formula & system & theory & remark & O 1s binding energy shift in the initial-state approximation, relative to the O mean in the pristine film [eV] & initial-state O 1s core-level binding energy shift relative to the same atom in the defect-free structure [eV] \\
\hline
a-In–Ga–Zn–O with cation ratio In:Ga:Zn = 1:3:6 & O atom (bonded to 1 Ga and 3 Zn; 2.24 Å from the defect) at an O vacancy holding two H (charge 0; as two H on metals; the missing O was bonded to 1 Ga and 3 Zn; nearest metals Ga at 1.9 Å, Zn at 2.0 Å, Zn at 2.0 Å, Zn at 2.3 Å and Ga at 3.4 Å) & r2SCAN & not checked against measurements; a learned potential made the glass; with the core hole its sign may differ & 0.17 & 0.08 \\